Calculations on Ba2PdGe3 (Fmmm) with r2SCAN yield a net spin moment of 0.00 μB per atom.
With r2SCAN, we obtain for orthorhombic Ba4Fe4O11 (No. 38) a net spin moment of 0.00 μB per atom.